First-principles data

a-InGaZnO (In:Ga:Zn = 2:1:3), O atom (bonded to 1 In and 2 Zn; to 1 In and 3 Zn without the defect; 3.09 Å from the defect) at an O vacancy (charge +2; the missing O was bonded to 2 In and 2 Zn; nearest metals In at 2.3 Å, In at 2.6 Å, Zn at 2.7 Å, Zn at 3.0 Å and Zn at 3.1 Å) by r²SCAN (remark: such values missed their lab check; a learned potential made the glass) -> C_Q(¹⁷O) 5.13 MHz, electric field gradient asymmetry parameter 0.72
zinc blende GaAs, W_i defect, charge +3, spin 3/2, about Td symmetry, nucleus: As with 4 Ga at 2.51 to 2.53 Å and 1 W at 2.81 Å, 2.81 Å from the atom with the most spin, mean of 6 alike by PBEsol on HSE06 geometries -> arsenic-75 quadrupolar coupling constant CQ -39.7 MHz, atomic spin population (Voronoi partitioning) 0.090 electrons
the gas-phase insertion Ti(CH3)Cl3 + SiF2 → Ti(SiF2CH3)Cl3 by r²SCAN-D4//ωB97X-D3(BJ) (remark: the same calculation in ωB97M-V missed its lab check on transition metals' reaction enthalpies) -> enthalpy change of the reaction at 298 K -144.5 kJ/mol
zircon-type HfSiO4, v_Hf–Si_Hf, charge -1, spin 1/2, about C1 symmetry, nucleus: Si with 4 O at 1.62 to 1.63 Å, 3.49 Å from the atom with the most spin by PBEsol on HSE06 geometries (remark: the isotropic part lacks core polarization) -> ²⁹Si isotropic hyperfine coupling constant 1.01 MHz, ²⁹Si anisotropic hyperfine parameter b (with A∥ = a + 2b) -0.25 MHz
a-InGaZnO (In:Ga:Zn = 1:4:1), Zn atom (bonded to 4 O; 3.84 Å from the defect) at an O vacancy with one H 2.0 Å away (charge -1; as H on metal; the missing O was bonded to 1 In and 2 Ga; the metals nearest to the vacant site are Ga at 1.5 Å, In at 1.6 Å, Ga at 2.3 Å, Ga at 3.3 Å and Zn at 3.6 Å) by r²SCAN (remark: such values missed their lab check; a learned potential made the glass; metals trap two of the electrons, and in HSE06 such forms are almost never as stable as charge +1) -> ⁶⁷Zn NMR quadrupolar coupling parameter C_Q 29.3 MHz, electric field gradient asymmetry parameter 0.73
beta-Ga2O3, Si_Ga–Fe_Ga, charge +1, spin 5/2, on the Ga site with 4 O at a mean 1.84 Å and the Ga site with 6 O at a mean 2.00 Å, about Cs symmetry, nucleus: O with 2 Ga at 1.83 to 1.94 Å and 1 Fe at 1.95 Å, 1.95 Å from the atom with the most spin, mean of 2 alike by r²SCAN on HSE06 geometries (remark: in a test radical the isotropic part was over 25% off the all-electron value) -> Fermi contact hyperfine coupling a_iso of ¹⁷O -15.5 MHz, anisotropic part b of the ¹⁷O hyperfine interaction (A∥ = a_iso + 2b) -2.58 MHz
gas-phase ligand exchange Sc(Me-amd)Cp2 + SiH3N(CH3)2 → Sc(N(CH3)2)Cp2 + SiH3N(C(CH3)(NCH3))(CH3), Me-amd: N,N'-dimethylacetamidinate by ωB97M-V//ωB97X-D3(BJ) -> Eckart tunneling correction factor for the highest transition state at 100 °C 1, Eckart tunneling correction factor for the highest transition state at 200 °C 1, Eckart tunneling correction factor for the highest transition state at 300 °C 1, Eckart tunneling correction factor for the highest transition state at 400 °C 1
amorphous Si3N4 surface terminated with 4.3 NH2 and 4.3 NH per nm², etch step (*N)2(*NH)Si(NH2) + HF(g) + NH3(g) → (*N)(*NH)SiF(NH2) + *NH + NH3(g) (HF breaking the Si-N back bond (to *N), with NH3 as the proton's relay), surface Si with pre-reaction bonds to N of 1.71, 1.71, 1.81 and 1.85 Å, of which the 1.81 Å one breaks, lateral cell area 1.16 nm² by r²SCAN+rVV10 (remark: its edge-sharing tetrahedra may be unusually reactive; one patch of a glass that a learned potential made; one site of one small amorphous model; the surface is metastable, as it has a lower form) -> vacuum-aligned highest occupied level of the product slab, free of gaseous products -4.89 eV, E_LUMO of the reacted slab (E_vac = 0, any gas product removed) -0.92 eV, shift in the out-of-plane dipole per cell relative to the pre-step surface (positive toward vacuum, after reaction and loss of any volatile product) -0.19 e Å